DFT results

Q: What does r²SCAN+rVV10 give for a Nb_{V} center in α-Sr2VO4 (on 1 of 5 sublattice sites)?
A: The average DOS within approximately ±0.4 eV of the Fermi level is 0.150 states/eV per atom, the spin polarisation in the vicinity of the Fermi level is 95.52 %, the total spin magnetic moment of the cell is 5 μ_B and the maximum spin magnetic moment on a single atom is 1.000 μ_B.

Task: estimate the DFT-HSE06 result for CsNa2CuS2 in I4mm, tetragonal.
Answer: theoretical largest eigenvalue gap in the neighborhood of the Fermi level 3.247 eV and theoretical highest occupied to lowest unoccupied eigenvalue gap 3.247 eV

Q: What does PET-MAD-S 1.6 (machine-learned potential) give for a P_{As}^0 center in Fr2AsP2 in Fmmm, orthorhombic (30-atom cell, chemical potentials of the pure elements)?
A: The formation energy E_f is -0.28 eV.

Q: What does DFT-HSE06 give for NiCu6Zn in P4/mmm, tetragonal?
A: The average DOS within approximately ±0.4 eV of the Fermi level is 0.260 states/eV per atom.

Q: What does SOGGA11 give for Br substituting for O (site 1 of 2) in ScAlO3 perovskite in Pnma (1 in 24)?
A: The total spin magnetic moment of the cell is 1 μ_B.

Task: estimate the PET-OMAD-S (machine-learned potential) result for the (0001) face of Pd2CuSn4 in R-3m, rhombohedral (thickness t = 9.0 Å).
Answer: γ_surf 0.79 J/m²

Task: estimate the DFT-PBEsol result for MgY2Zn4 in C2/m, monoclinic.
Answer: θD^el 322.2 K

Task: estimate the DFT-PBEsol result for O substituting for P in Al5P2Sb3 in I-4m2 (1 in 10) (remark: doubtful: the result may have an error that comes from the set-up or the analysis).
Answer: maximum spin magnetic moment on a single atom 0.112 μ_B

Q: What does DFT-r2SCAN give for Pd4Mn5PtNi4 in Amm2, orthorhombic (remark: not the ground state)?
A: The net spin moment is 1.78 μB/atom.

Task: estimate the HISS result for the (110) face of Pt3Ag2 in I4/mmm, tetragonal (thickness t = 7.8 Å) (remark: doubtful: it includes the strain energy of another functional's geometry).
Answer: γ_surf 1.46 J/m²

Q: What does DFT-PBEsol give for the (110) face of AuSbTe in C2/c, monoclinic (thickness t = 4.2 Å)?
A: The electron affinity is 3.81 eV.

Task: estimate the r²SCAN+rVV10 result for an Ar_{i}^0 center in Nb6Mn3O11 in P-3m1, trigonal (40-atom host supercell) (remark: not the ground state).
Answer: total spin magnetic moment of the cell 30 μ_B and maximum spin magnetic moment on a single atom 4.424 μ_B

Task: estimate the HSE06+D3 result for Sb substituting for Se in NbSeI3 in C2/c (1 in 8).
Answer: theoretical largest eigenvalue gap in the neighborhood of the Fermi level 1.008 eV, theoretical highest occupied to lowest unoccupied eigenvalue gap 1.008 eV, total spin magnetic moment of the cell 1 μ_B and maximum spin magnetic moment on a single atom 0.327 μ_B

Task: estimate the PBEsol+SOC result for the (001) face of U2RhC2 in I4/mmm, tetragonal (thickness t = 12.3 Å).
Answer: WF 3.21 eV

Task: estimate the r²SCAN+SOC result for the (110) surface of LaPd2GeSb in P4/nmm (6.7 Å film) (remark: doubtful: it includes the strain energy of another functional's geometry).
Answer: γ_surf 1.15 J/m²

Task: estimate the PET-MAD-S 1.6 (machine-learned potential) result for the (010) face of ZnP2 in Pna2_1, orthorhombic (thickness t = 10.2 Å).
Answer: γ_surf 1.25 J/m²